Simulation summary

* MgZnSi (F-43m): HSE06 hybrid DFT volume 17.9 Å³/atom
* Ni2CuAl (I4/mmm), +1% biaxial strain in the (001) plane: DFT-LDA volume 10.9 Å³/atom
* La4O8Pd3 (I4/mmm, tetragonal), under biaxial strain of +0.8% in the (001) plane: DFT (PBEsol) volume 14.4 Å³/atom
* BiCsRb2 (Fm-3m, cubic): PET-OMat-S (machine-learned potential) volume 49.0 Å³/atom
* GaInSe2Te (Cm, monoclinic), under biaxial strain of -0.75% in the (001) plane: optPBE-vdW volume 29.3 Å³/atom
* ordered In0.25Ga0.5Al0.25 (Pmmm, orthorhombic): r2SCAN meta-GGA volume 19.7 Å³/atom
* Lu3ScS3O4 (Amm2): DFT (PBEsol) volume 15.1 Å³/atom
* N6Ta4TiV (P-6, hexagonal): r2SCAN meta-GGA volume 10.8 Å³/atom